According to MACE-MPA-0 (machine-learned potential), tantalum molybdenum nitride (Ta2MoN3) in R32 has a volume of 10.6 Å³/atom.
According to PET-OMat-S (machine-learned potential), sodium manganese nickel chloride (Na4MnNiCl8) in P2/m has a volume of 22.4 Å³/atom.
At the MACE-MPA-0 (machine-learned potential) level, TaW in Imma shows a volume of 17.0 Å³/atom.
At the GGA-PBEsol level, HgZnSSe in P3m1 shows a volume of 23.7 Å³/atom.